Calculated properties

1. InP, complex of a S dopant on a P site and a Be dopant on an In site, charge-state-specific ground-state geometry: HSE lowest principal elastic dipole moment at charge 0 (positive sign: defect expands the lattice) -10.6 eV, second-largest principal component of the elastic dipole tensor for charge state 0 (positive if the defect expands the lattice) -10.6 eV, highest principal component of the elastic dipole tensor, P_max (charge state 0, positive for expansion of the host) -9.7 eV
2. alpha-CaF2, complex of a F self-interstitial and a La dopant on a Ca site, charge-state-specific ground-state geometry: HSE (remark: not checked against measurements) lowest principal elastic dipole moment at charge 0 (positive sign: defect expands the lattice) 6.7 eV, second-largest principal component of the elastic dipole tensor for charge state 0 (positive if the defect expands the lattice) 7.8 eV, highest principal component of the elastic dipole tensor, P_max (charge state 0, positive for expansion of the host) 7.8 eV
3. rutile GeO2, complex of the Ge vacancy and a Sn dopant on a Ge site, at the lowest point of the migration energy curve: r²SCAN (remark: a rival form or path lies close; not checked against measurements) algebraically smallest eigenvalue of Pij, the elastic dipole tensor, in the -4 charge state with EF at the valence-band edge (positive if the crystal expands) 20.9 eV, intermediate principal value of the elastic dipole tensor (positive = expansive) for charge state -4, Fermi level at the VBM 26.2 eV, largest elastic dipole eigenvalue at charge -4, Fermi energy at the valence-band maximum (positive if the lattice expands) 33.0 eV
4. α-Al2O3 (space group R-3c), Ca on Al's site next to N on O's site, in its lowest form at each charge: HSE (remark: not checked against measurements) lowest principal elastic dipole moment at charge 0 (positive sign: defect expands the lattice) 17.4 eV, second-largest principal component of the elastic dipole tensor for charge state 0 (positive if the defect expands the lattice) 22.3 eV, highest principal component of the elastic dipole tensor, P_max (charge state 0, positive for expansion of the host) 31.0 eV
5. cubic diamond (C), Sb–vacancy pair, at the lowest point of the migration energy curve: GGA-PBEsol (remark: depends on the cell's size; the same calculation in r2SCAN missed its lab check) algebraically smallest eigenvalue of Pij, the elastic dipole tensor, in the -1 charge state with EF at the valence-band edge (positive if the crystal expands) -2.4 eV, intermediate principal value of the elastic dipole tensor (positive = expansive) for charge state -1, Fermi level at the VBM 46.2 eV, largest elastic dipole eigenvalue at charge -1, Fermi energy at the valence-band maximum (positive if the lattice expands) 46.2 eV
6. monoclinic ZrO2 (space group P2_1/c, no. 14), complex of a Ga dopant on a Zr site and a F dopant on an O site, charge-state-specific ground-state geometry: DD-r²SCAN (remark: not checked against measurements) lowest principal elastic dipole moment at charge 0 (positive sign: defect expands the lattice) -8.0 eV, second-largest principal component of the elastic dipole tensor for charge state 0 (positive if the defect expands the lattice) -2.8 eV, highest principal component of the elastic dipole tensor, P_max (charge state 0, positive for expansion of the host) 2.0 eV
7. GaN, complex of a Fe dopant on a Ga site and a Cd dopant on a Ga site, charge-state-specific ground-state geometry: DD-r²SCAN (remark: not checked against measurements) lowest principal elastic dipole moment at charge 0 (positive sign: defect expands the lattice) 7.3 eV, second-largest principal component of the elastic dipole tensor for charge state 0 (positive if the defect expands the lattice) 12.8 eV, highest principal component of the elastic dipole tensor, P_max (charge state 0, positive for expansion of the host) 13.0 eV
8. 4H-SiC, complex of a vanadium dopant on a Si site and a Ga dopant on a Si site, charge-state-specific ground-state geometry: DD-r²SCAN (remark: not checked against measurements) algebraically smallest eigenvalue of Pij, the elastic dipole tensor, in the -1 charge state with EF at the valence-band edge (positive if the crystal expands) 9.9 eV, intermediate principal value of the elastic dipole tensor (positive = expansive) for charge state -1, Fermi level at the VBM 11.6 eV, largest elastic dipole eigenvalue at charge -1, Fermi energy at the valence-band maximum (positive if the lattice expands) 14.9 eV
9. HfO2 (space group Pca21), Y on Hf's site next to Y on Hf's site, in its lowest form at each charge: HSE (remark: the pair may not be bound; not checked against measurements) algebraically smallest eigenvalue of Pij, the elastic dipole tensor, in the -2 charge state with EF at the valence-band edge (positive if the crystal expands) 14.7 eV, intermediate principal value of the elastic dipole tensor (positive = expansive) for charge state -2, Fermi level at the VBM 20.8 eV, largest elastic dipole eigenvalue at charge -2, Fermi energy at the valence-band maximum (positive if the lattice expands) 28.0 eV
10. zinc blende ZnS (space group F-43m, no. 216), complex of an Al dopant on a Zn site and an Al dopant on a Zn site, charge-state-specific ground-state geometry: DD-r²SCAN (remark: not checked against measurements) lowest principal elastic dipole moment at charge 0 (positive sign: defect expands the lattice) -1.5 eV, second-largest principal component of the elastic dipole tensor for charge state 0 (positive if the defect expands the lattice) 1.1 eV, highest principal component of the elastic dipole tensor, P_max (charge state 0, positive for expansion of the host) 1.6 eV
11. wurtzite AlN (space group P63mc), Be on Al's site next to Ti on Al's site, in its lowest form at each charge: HSE (remark: not checked against measurements) lowest principal elastic dipole moment at charge 0 (positive sign: defect expands the lattice) -4.5 eV, second-largest principal component of the elastic dipole tensor for charge state 0 (positive if the defect expands the lattice) -1.9 eV, highest principal component of the elastic dipole tensor, P_max (charge state 0, positive for expansion of the host) -1.3 eV
12. sinoite (Si2N2O), complex of the O vacancy and a C dopant on a N site, charge-state-specific ground-state geometry: r²SCAN (remark: not checked against measurements) algebraically smallest eigenvalue of Pij, the elastic dipole tensor, in the +1 charge state with EF at the valence-band edge (positive if the crystal expands) -1.1 eV, intermediate principal value of the elastic dipole tensor (positive = expansive) for charge state +1, Fermi level at the VBM 9.9 eV, largest elastic dipole eigenvalue at charge +1, Fermi energy at the valence-band maximum (positive if the lattice expands) 11.9 eV
13. rhombohedral LaAlO3, Ga at an interstitial site, at the lowest point of the migration energy curve: HSE (remark: rough, as the host's stress is far from linear; a rival form or path lies close; not checked against measurements) algebraically smallest eigenvalue of Pij, the elastic dipole tensor, in the +1 charge state with EF at the valence-band edge (positive if the crystal expands) 21.2 eV, intermediate principal value of the elastic dipole tensor (positive = expansive) for charge state +1, Fermi level at the VBM 23.4 eV, largest elastic dipole eigenvalue at charge +1, Fermi energy at the valence-band maximum (positive if the lattice expands) 41.7 eV
14. C-type Sc2O3, complex of a Zr dopant on a Sc site and a Mg dopant on a Sc site, charge-state-specific ground-state geometry: DD-r²SCAN (remark: the pair may not be bound; not checked against measurements) algebraically smallest eigenvalue of Pij, the elastic dipole tensor, in the -2 charge state with EF at the valence-band edge (positive if the crystal expands) 4.3 eV, intermediate principal value of the elastic dipole tensor (positive = expansive) for charge state -2, Fermi level at the VBM 6.8 eV, largest elastic dipole eigenvalue at charge -2, Fermi energy at the valence-band maximum (positive if the lattice expands) 8.0 eV
15. GaAs, complex of a Ga-on-As antisite defect and a C dopant on an As site, charge-state-specific ground-state geometry: r²SCAN (remark: the spin is unsure) algebraically smallest eigenvalue of Pij, the elastic dipole tensor, in the -1 charge state with EF at the valence-band edge (positive if the crystal expands) -17.7 eV, intermediate principal value of the elastic dipole tensor (positive = expansive) for charge state -1, Fermi level at the VBM -8.0 eV, largest elastic dipole eigenvalue at charge -1, Fermi energy at the valence-band maximum (positive if the lattice expands) -6.6 eV
16. Si, complex of Li at an interstitial site and substitutional Pt, charge-state-specific ground-state geometry: r²SCAN (remark: the spin is unsure) algebraically smallest eigenvalue of Pij, the elastic dipole tensor, in the +1 charge state with EF at the valence-band edge (positive if the crystal expands) -2.9 eV, intermediate principal value of the elastic dipole tensor (positive = expansive) for charge state +1, Fermi level at the VBM -1.9 eV, largest elastic dipole eigenvalue at charge +1, Fermi energy at the valence-band maximum (positive if the lattice expands) 12.3 eV
17. zinc blende Si0.5Ge0.5 (space group F-43m, no. 216), Au dopant on a Si site, atomically ordered alloy, global-minimum geometry for each charge state q: r²SCAN (remark: the spin is unsure; not checked against measurements) algebraically smallest eigenvalue of Pij, the elastic dipole tensor, in the -1 charge state with EF at the valence-band edge (positive if the crystal expands) -5.9 eV, intermediate principal value of the elastic dipole tensor (positive = expansive) for charge state -1, Fermi level at the VBM 7.0 eV, largest elastic dipole eigenvalue at charge -1, Fermi energy at the valence-band maximum (positive if the lattice expands) 7.0 eV
18. ZrSiO4 (space group I4_1/amd, no. 141), complex of a P dopant on a Si site and a P dopant on a Si site, charge-state-specific ground-state geometry: DD-r²SCAN (remark: the pair may not be bound; not checked against measurements) algebraically smallest eigenvalue of Pij, the elastic dipole tensor, in the -2 charge state with EF at the valence-band edge (positive if the crystal expands) 10.2 eV, intermediate principal value of the elastic dipole tensor (positive = expansive) for charge state -2, Fermi level at the VBM 12.6 eV, largest elastic dipole eigenvalue at charge -2, Fermi energy at the valence-band maximum (positive if the lattice expands) 28.5 eV
19. β-Si3N4 (space group P6_3/m, no. 176), complex of a Ti dopant on a Si site and a C dopant on a Si site, charge-state-specific ground-state geometry: r²SCAN (remark: the supercell may bias an open shell's anisotropy; not checked against measurements) algebraically smallest eigenvalue of Pij, the elastic dipole tensor, in the -1 charge state with EF at the valence-band edge (positive if the crystal expands) -3.0 eV, intermediate principal value of the elastic dipole tensor (positive = expansive) for charge state -1, Fermi level at the VBM -1.6 eV, largest elastic dipole eigenvalue at charge -1, Fermi energy at the valence-band maximum (positive if the lattice expands) 16.7 eV
20. HfSiO4 (space group I41/amd), La on Hf's site next to N on O's site, in its lowest form at each charge: r²SCAN (remark: the pair may not be bound; the supercell may bias an open shell's anisotropy; not checked against measurements) algebraically smallest eigenvalue of Pij, the elastic dipole tensor, in the -1 charge state with EF at the valence-band edge (positive if the crystal expands) 27.7 eV, intermediate principal value of the elastic dipole tensor (positive = expansive) for charge state -1, Fermi level at the VBM 29.4 eV, largest elastic dipole eigenvalue at charge -1, Fermi energy at the valence-band maximum (positive if the lattice expands) 31.7 eV
21. rutile SnO2 (space group P4_2/mnm, no. 136), complex of a N dopant on an O site and an In dopant on a Sn site, charge-state-specific ground-state geometry: DD-r²SCAN (remark: the supercell may bias an open shell's anisotropy; not checked against measurements) algebraically smallest eigenvalue of Pij, the elastic dipole tensor, in the +3 charge state with EF at the valence-band edge (positive if the crystal expands) 4.1 eV, intermediate principal value of the elastic dipole tensor (positive = expansive) for charge state +3, Fermi level at the VBM 18.6 eV, largest elastic dipole eigenvalue at charge +3, Fermi energy at the valence-band maximum (positive if the lattice expands) 23.1 eV
22. α-Ta, Ge–vacancy pair, at the lowest point of the migration energy curve: GGA-PBEsol (remark: this method missed its lab check) lowest eigenvalue of the elastic dipole tensor (positive for lattice expansion) -14.9 eV, intermediate eigenvalue of the elastic dipole tensor (positive for lattice expansion) -14.9 eV, largest principal value of the elastic dipole tensor (positive for lattice expansion) -13.9 eV
23. low quartz (SiO2), complex of a N dopant on an O site and a Hf dopant on a Si site, charge-state-specific ground-state geometry: DD-r²SCAN (remark: the supercell may bias an open shell's anisotropy; depends on the cell's size; not checked against measurements) algebraically smallest eigenvalue of Pij, the elastic dipole tensor, in the +2 charge state with EF at the valence-band edge (positive if the crystal expands) -21.9 eV, intermediate principal value of the elastic dipole tensor (positive = expansive) for charge state +2, Fermi level at the VBM 3.8 eV, largest elastic dipole eigenvalue at charge +2, Fermi energy at the valence-band maximum (positive if the lattice expands) 15.5 eV
24. β-Ga2O3 (space group C2/m), Ca on Ga's site next to interstitial H, in its lowest form at each charge: HSE (remark: the supercell may bias an open shell's anisotropy; not checked against measurements) algebraically smallest eigenvalue of Pij, the elastic dipole tensor, in the +1 charge state with EF at the valence-band edge (positive if the crystal expands) 10.0 eV, intermediate principal value of the elastic dipole tensor (positive = expansive) for charge state +1, Fermi level at the VBM 17.7 eV, largest elastic dipole eigenvalue at charge +1, Fermi energy at the valence-band maximum (positive if the lattice expands) 19.6 eV
25. ordered Hf0.5Zr0.5O2 (space group Pc, no. 7), complex of the Zr vacancy and a Ta dopant on a Hf site, atomically ordered alloy, global-minimum geometry for each charge state q: r²SCAN (remark: not checked against measurements) algebraically smallest eigenvalue of Pij, the elastic dipole tensor, in the -1 charge state with EF at the valence-band edge (positive if the crystal expands) -7.1 eV, intermediate principal value of the elastic dipole tensor (positive = expansive) for charge state -1, Fermi level at the VBM -0.3 eV, largest elastic dipole eigenvalue at charge -1, Fermi energy at the valence-band maximum (positive if the lattice expands) 11.6 eV
26. wurtzite ZnO (space group P63mc), Hg on Zn's site, in its lowest form at each charge: DD-r²SCAN (remark: not checked against measurements) lowest principal elastic dipole moment at charge 0 (positive sign: defect expands the lattice) 8.9 eV, second-largest principal component of the elastic dipole tensor for charge state 0 (positive if the defect expands the lattice) 8.9 eV, highest principal component of the elastic dipole tensor, P_max (charge state 0, positive for expansion of the host) 9.0 eV
27. AlAs, complex of the As vacancy and a Te dopant on an As site, charge-state-specific ground-state geometry: r²SCAN (remark: the pair may not be bound; not checked against measurements) algebraically smallest eigenvalue of Pij, the elastic dipole tensor, in the +2 charge state with EF at the valence-band edge (positive if the crystal expands) -3.2 eV, intermediate principal value of the elastic dipole tensor (positive = expansive) for charge state +2, Fermi level at the VBM 3.7 eV, largest elastic dipole eigenvalue at charge +2, Fermi energy at the valence-band maximum (positive if the lattice expands) 4.7 eV
28. CuAu-I ordered InGaAs2 (space group P-4m2), Y on Ga's site, an ordered alloy, in its lowest form at each charge: DD-r²SCAN (remark: not checked against measurements) lowest principal elastic dipole moment at charge 0 (positive sign: defect expands the lattice) 7.2 eV, second-largest principal component of the elastic dipole tensor for charge state 0 (positive if the defect expands the lattice) 9.6 eV, highest principal component of the elastic dipole tensor, P_max (charge state 0, positive for expansion of the host) 9.6 eV
29. cubic Y2O3 (space group Ia-3, no. 206), complex of a Ge dopant on an Y site and a Ca dopant on an Y site, charge-state-specific ground-state geometry: HSE (remark: not checked against measurements) lowest principal elastic dipole moment at charge 0 (positive sign: defect expands the lattice) -9.1 eV, second-largest principal component of the elastic dipole tensor for charge state 0 (positive if the defect expands the lattice) -7.1 eV, highest principal component of the elastic dipole tensor, P_max (charge state 0, positive for expansion of the host) -3.7 eV
30. hexagonal La2O3 (space group P-3m1), F on O's site next to Hf on La's site, in its lowest form at each charge: r²SCAN (remark: the supercell may bias an open shell's anisotropy; not checked against measurements) algebraically smallest eigenvalue of Pij, the elastic dipole tensor, in the -1 charge state with EF at the valence-band edge (positive if the crystal expands) -3.0 eV, intermediate principal value of the elastic dipole tensor (positive = expansive) for charge state -1, Fermi level at the VBM 1.9 eV, largest elastic dipole eigenvalue at charge -1, Fermi energy at the valence-band maximum (positive if the lattice expands) 6.6 eV
31. alpha-BeO, Ca at an interstitial site, at the lowest point of the migration energy curve: GGA-PBEsol (remark: depends on the cell's size; not checked against measurements) algebraically smallest eigenvalue of Pij, the elastic dipole tensor, in the +2 charge state with EF at the valence-band edge (positive if the crystal expands) 26.5 eV, intermediate principal value of the elastic dipole tensor (positive = expansive) for charge state +2, Fermi level at the VBM 28.5 eV, largest elastic dipole eigenvalue at charge +2, Fermi energy at the valence-band maximum (positive if the lattice expands) 39.7 eV